Calculated properties

methylated amorphous SiO2 (a model of SiOCH), with 2.8 Si-CH3 and 1.4 OH per nm², carrying the product of O-H* + Ru(EtCp)2 → O-Ru(EtCp)* + EtCpH, reaction Ru(EtCp)* + H2 → RuH* + EtCpH, 1.45 nm² cell, gas at 10 Pa / transition-state theory on HSE06-D3(BJ)//r2SCAN+rVV10 (remark: not checked against measurements; a lower path may exist; a spin crossing wasn't calculated; one patch of a glass that a learned potential made; the precursor's own reaction is doubtful; the slab may have a lower form) / Arrhenius activation energy of the reaction from the adsorbed state at 250 °C: 1.86 eV / log10 of the surface reaction rate constant relative to the adsorbed state, k in s⁻¹, T = 250 °C: -4.6 / log10 k_r (reverse reaction, k_r in s⁻¹) at 250 °C: 12.8 / log10 of the forward rate per site in s⁻¹ at 250 °C, ignoring the reverse reaction: -10.5